DFT results

crystal; space group; method; largest atomic moment [μB]; magnetisation [T]; size of the spin polarisation at Fermi level [%]; lead of parallel spins over the best other order [meV per magnetic atom]
BaCoGaN2; R-3m; r2SCAN meta-GGA; 1.03; 0.10; 31; 33